Computed values

Formula & System & Method & Remark & Harmonic wavenumber of the guest with the glass held still (highest mode) [cm-1] & Harmonic wavenumber of the guest with the glass held still (2nd highest mode) [cm-1] & Harmonic wavenumber of the guest with the glass held still (3rd highest mode) [cm-1] & Harmonic wavenumber of the guest with the glass held still (4th highest mode) [cm-1] & Harmonic wavenumber of the guest with the glass held still (5th highest mode) [cm-1] & Harmonic wavenumber of the guest with the glass held still (6th highest mode) [cm-1] \\
\hline
Ta2O5 in non-crystalline form & one N2 molecule, static geometry at the minimum-energy site of one simulation cell, centre 2.46 Å from the closest atom of the guest-free glass, closest contact N···O = 2.53 Å & r2SCAN+rVV10 & a learned potential made the glass & 2480 & 260 & 210 & 170 & 130 & 110 \\